First-principles data

At the r2SCAN level, B2 CsI (on the r2SCAN+rVV10 structure) shows a high-frequency relative permittivity of 3.20. Measurements on CsI (Pm-3m) find an electronic permittivity of 3 (table mostly at 300 K).
According to PBE+D3, perovskite PrScO3 has a high-frequency relative permittivity of 4.93.
At the B3LYP level, Ba1 Cu1 Nd2 O5 (space group No. 127) shows a high-frequency relative permittivity of 4.44.
At the r2SCAN level, AlSb (space group F-43m) shows a high-frequency relative permittivity of 10.2. Measurements on it find an electronic permittivity of 10.24 (300 K).
At the PBE0 level, yttrium iron garnet (Y3Fe5O12) shows a high-frequency relative permittivity of 4.56. Experiment gives it an electronic permittivity of 4.84 (garnet).
At the BLYP level, rock-salt BaSe (space group No. 225) shows a high-frequency relative permittivity of 4.95. In experiments on BaSe (Fm-3m), the electronic permittivity is 4.97 (rock-salt).
At the PBE level, CaMgSi2O6 diopside shows a high-frequency relative permittivity of 3.00.
According to RPBE, montebrasite (LiAl(PO4)(OH)) has a high-frequency relative permittivity of 2.72.
At the PBEsol level, Ba1 Er2 O5 Zn1 (space group No. 62) shows a high-frequency relative permittivity of 4.60.
At the r2SCAN level, cubic diamond (C) shows a high-frequency relative permittivity of 5.76. As measured, it has an electronic permittivity of 5.66 (diamond, square of optical refractive index).
At the r2SCAN+U with independent particles and r2SCAN+U's gap level, rock-salt CoO (space group Fm-3m) (on the r2SCAN+U structure) shows a high-frequency relative permittivity of 5.14. Measurements on it find an electronic permittivity of 5.3 (295 K).
According to HSE06+D3, Ca2 Mg1 O7 Si2 (space group No. 113) has a high-frequency relative permittivity of 2.67.
At the r2SCAN level, olivine-type LiMgPO4 shows a high-frequency relative permittivity of 2.58.
At the revPBE level, chalcopyrite ZnSnP2 (space group I-42d) shows a high-frequency relative permittivity of 12.4. Experimentally, ZnSnP2 (I-42d) has an electronic permittivity of 8.08 (chalcopyrite, 300 K).
At the PBEsol level, geikielite (MgTiO3) (space group R-3) shows a high-frequency relative permittivity of 4.75.
According to revPBE, ZnAl2O4 spinel has a high-frequency relative permittivity of 3.49.